Computed values

Task: estimate the r2SCAN+D3(BJ) result for As2 Ga2 Se3 Te3 (space group P2/m, no. 10).
Answer: crystallographic density Dx 6.071 g/cc, avg. NN distance rNN 2.660 angstrom, length of lattice vector a 6.697 angstrom, cell length b 3.896 angstrom, lattice constant c 9.783 angstrom and cell angle beta (conventional cell) 103.1 deg

Q: What does r2SCAN give for Ge7 Pb1 Se1 Te7 (space group Cm, no. 8)?
A: The crystallographic density Dx is 6.113 g/cc, the avg. NN distance rNN is 2.781 angstrom, the length of lattice vector a is 15.14 angstrom, the cell length b is 4.202 angstrom, the lattice constant c is 14.59 angstrom and the cell angle beta (conventional cell) is 98.75 deg.

Q: What does r2SCAN give for Co6 Pd1 Pt1 Si4 (space group Pm, no. 6)?
A: The crystallographic density Dx is 9.206 g/cc, the avg. NN distance rNN is 2.303 angstrom, the length of lattice vector a is 5.140 angstrom, the cell length b is 3.750 angstrom, the lattice constant c is 7.182 angstrom and the cell angle beta (conventional cell) is 90.39 deg.

Task: estimate the r2SCAN result for B2 Ir2 Pb1 (space group I4/mmm, no. 139).
Answer: crystallographic density Dx 14.39 g/cc, avg. NN distance rNN 2.310 angstrom, length of lattice vector a 3.061 angstrom, lattice constant c 15.10 angstrom and ⟨dNN⟩ (Pb site, 8-fold coordination) 3.112 angstrom

Task: estimate the r2SCAN result for Bi1 Cu1 O2 (space group Immm, no. 71).
Answer: crystallographic density Dx 7.649 g/cc, avg. NN distance rNN 1.916 angstrom, length of lattice vector a 3.991 angstrom, cell length b 5.921 angstrom, lattice constant c 11.19 angstrom and minimum pair distance r_min around Bi sites 2.192 angstrom

Q: What does r2SCAN+rVV10 give for W2VTe4Se2 (space group P3m1)?
A: The crystallographic density Dx is 8.120 g/cc, the avg. NN distance rNN is 2.654 angstrom, the length of lattice vector a is 3.479 angstrom, the lattice constant c is 21.20 angstrom and the ⟨dNN⟩ (V site, 6-fold coordination) is 2.535 angstrom.

Task: estimate the r2SCAN+D3(BJ) result for At1 Cl2 I1 (space group P1̄, no. 2).
Answer: crystallographic density Dx 4.754 g/cc, avg. NN distance rNN 2.602 angstrom, length of lattice vector a 5.442 angstrom, cell length b 5.766 angstrom, lattice constant c 9.466 angstrom and average distance from the At site to the atoms in its nearest-neighbour shell 2.913 angstrom

Q: What does r2SCAN give for O9 Pb2 Sn1 Zr3 (space group Cmmm, no. 65)?
A: The crystallographic density Dx is 7.315 g/cc, the avg. NN distance rNN is 2.202 angstrom, the length of lattice vector a is 5.891 angstrom, the cell length b is 17.68 angstrom, the lattice constant c is 4.144 angstrom and the ⟨dNN⟩ (Zr site, 6-fold coordination) is 2.083 angstrom.

Task: estimate the PBEsol result for Mg3 Pb3 Se2 Te4 (space group Cm, no. 8).
Answer: crystallographic density Dx 5.448 g/cc, avg. NN distance rNN 2.766 angstrom, length of lattice vector a 15.60 angstrom, cell length b 4.724 angstrom, lattice constant c 11.28 angstrom and cell angle beta (conventional cell) 91.63 deg

Task: estimate the r2SCAN+D3(BJ) result for Se6 Sn2 Ti1 (space group R3̄, no. 148).
Answer: crystallographic density Dx 5.581 g/cc, avg. NN distance rNN 2.621 angstrom, length of lattice vector a 6.534 angstrom, lattice constant c 18.32 angstrom and ⟨dNN⟩ (Se site, 3-fold coordination) 2.667 angstrom

Task: estimate the r2SCAN result for zinc cyanamide (space group P6₃/mmc, no. 194).
Answer: crystallographic density Dx 4.127 g/cc, avg. NN distance rNN 1.463 angstrom, length of lattice vector a 3.238 angstrom, lattice constant c 9.343 angstrom and ⟨dNN⟩ (Zn site, 6-fold coordination) 2.174 angstrom

Task: estimate the r2SCAN result for Ga3Al2P4Bi (space group R3m).
Answer: crystallographic density Dx 4.432 g/cc, avg. NN distance rNN 2.392 angstrom, length of lattice vector a 3.973 angstrom, lattice constant c 49.01 angstrom and ⟨dNN⟩ (Bi site, 4-fold coordination) 2.633 angstrom

Task: estimate the r2SCAN result for Ni2 Re1 Rh5 (space group I4/mmm, no. 139).
Answer: crystallographic density Dx 12.89 g/cc, avg. NN distance rNN 2.601 angstrom, length of lattice vector a 3.813 angstrom, lattice constant c 14.49 angstrom and ⟨dNN⟩ (Re site, 12-fold coordination) 2.668 angstrom

Task: estimate the r2SCAN result for Au3 Mn1 (space group Pm3̄m, no. 221) (remark: not the ground state).
Answer: crystallographic density Dx 15.60 g/cc, avg. NN distance rNN 2.896 angstrom, length of lattice vector a 4.096 angstrom and ⟨dNN⟩ (Au site, 12-fold coordination) 2.896 angstrom

Task: estimate the HSE06+D3 result for germanium(IV) iodide (space group C2/c, no. 15).
Answer: crystallographic density Dx 4.003 g/cc, avg. NN distance rNN 2.510 angstrom, length of lattice vector a 13.42 angstrom, cell length b 6.434 angstrom, lattice constant c 12.58 angstrom and cell angle beta (conventional cell) 117.6 deg
When GeI4 (Pa-3) is measured, the density is 4.32 g/cm³ (288 to 298 K).

Task: estimate the PBEsol result for Co7Ge3Si (space group P-6m2).
Answer: crystallographic density Dx 8.625 g/cc, avg. NN distance rNN 2.302 angstrom, length of lattice vector a 3.891 angstrom, lattice constant c 9.669 angstrom and average distance from the Co site to the atoms in its nearest-neighbour shell 2.497 angstrom